Computed values

PBEsol ΔSCF on r2SCAN+rVV10 geometries gives a surface Al atom (bonded to 3 O, and to C of the adsorbate; 0.2 Å above the adsorbate-free surface's top heavy atom) beside intact adsorbed CO on bare, unpassivated (0001) surface of the α polymorph of Al2O3 (adsorption density 0.73 nm⁻²) an Al 2p3/2 relative binding energy (substrate line set to zero) of 0.19 eV.
PBEsol ΔSCF on r2SCAN+rVV10 geometries predicts that an Al atom (bonded to 2 C and Cl, and to N of the surface) of intact adsorbed AlMe2Cl on bare AlN(10-10) (coverage 1.08 per nm²) (remark: not checked against measurements; at best metastable, as a reacted form is lower) has an Al 2p3/2 BE shift from the vapor-phase Me2AlCl value for Al with bonds to 2 C and Cl of -1.01 eV.